{"compound": "triclinic C14H10BrMnN2O3S", "space_group": "P-1, no. 2", "method": "HSE06", "calculated smallest direct band-gap energy E_g,dir [eV]": 3.16, "calculated electronic band gap E_g with SOC included [eV]": 3.13}
{"compound": "FePtSbO6", "space_group": "P-31c", "method": "HSE06", "calculated smallest direct band-gap energy E_g,dir [eV]": 2.74, "calculated electronic band gap E_g with SOC included [eV]": 2.67}
{"compound": "monoclinic GdAtBr2", "space_group": "C2/m, no. 12", "method": "HSE06", "calculated smallest direct band-gap energy E_g,dir [eV]": 4.05, "calculated electronic band gap E_g with SOC included [eV]": 3.00}
{"compound": "triclinic C4H10CaN8O6", "space_group": "P-1, no. 2", "method": "HSE06", "calculated smallest direct band-gap energy E_g,dir [eV]": 2.89, "calculated electronic band gap E_g with SOC included [eV]": 2.87}
{"compound": "monoclinic CrSnF4", "space_group": "C2/c, no. 15", "method": "HSE06", "calculated smallest direct band-gap energy E_g,dir [eV]": 2.86, "calculated electronic band gap E_g with SOC included [eV]": 2.84}
{"compound": "monoclinic Na3WF8", "space_group": "C2/c, no. 15", "method": "r2SCAN+U", "calculated smallest direct band-gap energy E_g,dir [eV]": 3.74, "calculated electronic band gap E_g with SOC included [eV]": 3.61}
{"compound": "trigonal TlCaNdCl6", "space_group": "P-31c, no. 163", "method": "HSE06", "remark": "4f levels left out", "calculated smallest direct band-gap energy E_g,dir [eV]": 5.35, "calculated electronic band gap E_g with SOC included [eV]": 5.01, "calculated smallest direct gap including spin–orbit coupling (SOC) [eV]": 5.09}
{"compound": "TlAgCu2F8", "space_group": "I422", "method": "r2SCAN", "calculated smallest direct band-gap energy E_g,dir [eV]": 1.01, "calculated electronic band gap E_g with SOC included [eV]": 0.89}